First-principles data

compound; symmetry; case; functional; result; measured
PbTiO2Te; I4mm; -; r2SCAN; mean density of states in a window of roughly ±0.2 eV centred on EF 0.283 states/eV per atom; -
ZrAl3-type Pd3Tl; -; +1% (110) biaxial strain; PET-OMAD-S (machine-learned potential); "energy relative to the unstrained structure 1.828 meV per atom; average in-plane stress (σxx + σyy)/2 (tensile > 0) 1.828 GPa"; -
beta-PtI2; P21/c; -; rev-vdW-DF2; "min. I–1NN distance 2.620 angstrom; longest I bond length in the first coordination shell 2.657 angstrom"; -
InLiSe; C2/m; -; MACE-MPA-0 (machine-learned potential); lowest ω_opt(Γ) (< 0 if imaginary) -166.5 cm^-1; -
Li2NiO2F; C2/m; -; PBE+U; total magnetic moment per atom 0.17 μB per atom; -
Mo3ReS4Se4; P3m1; +2% (0001) biaxial strain, out-of-plane dimension fixed; PBE+D3(BJ); "energy relative to the unstrained structure 8.470 meV per atom; average in-plane stress (σxx + σyy)/2 (tensile > 0) 3.712 GPa"; -
Co; Im-3m; -; PBE; "crystal density 8.841 g cm⁻³; mean nearest-neighbour (NN) spacing 2.432 angstrom; cell parameter a 2.808 angstrom; mean Co-site bond distance (CN = 8) 2.432 angstrom"; "a = 2.827 Å (bcc); Co (α, hexagonal, P63/mmc): density 8.9 g/cm³"
h-BN; P63/mmc; +0.75% (0001) biaxial strain; rev-vdW-DF2; "cell parameter a 2.529 angstrom; c-axis length 6.556 angstrom; crystal density 2.270 g cm⁻³; mean nearest-neighbour (NN) spacing 1.460 angstrom; min. B–1NN distance 1.460 angstrom; longest B bond length in the first coordination shell 1.460 angstrom"; "unstrained BN (hexagonal, P63/mmc): a = 2.5, c = 6.65 Å; unstrained BN (layered, graphite-like, P63/mmc): density 2.25 g/cm³"
RbLaCuO3 (rubidium lanthanum copper oxide); Imm2; external pressure of 2 GPa; PET-OMat-S (machine-learned potential); V/N 15.6 Å3/atom; -
ZrSnS2Se2; -; sheet, +3% biaxial strain in its plane; PBE; CBM depth below vacuum 5.74 eV; -
Zn2InAl3O8; R-3m; -; PBE; formation energy per atom -2.29 eV/atom; -
Cu2HfGeO6; R3; external pressure of 4 GPa; PBEsol; V/N 10.1 Å3/atom; -
Mg5SnO6; Cm; -; SevenNet-0 (machine-learned potential); formation energy per atom -2.31 eV/atom; -
SnZnTe2 (tin zinc telluride); R-3m; -; PET-OMat-S (machine-learned potential); V/N 28.0 Å3/atom; -
18H-SiC; P3m1; -2% (11-20) biaxial strain; PBEsol; "energy relative to the unstrained structure 14.55 meV per atom; average in-plane stress (σxx + σyy)/2 (tensile > 0) -11.43 GPa"; -
SnMoSe2Te2; P-6m2; -; LAK; computed band gap Eg 0.00 eV; -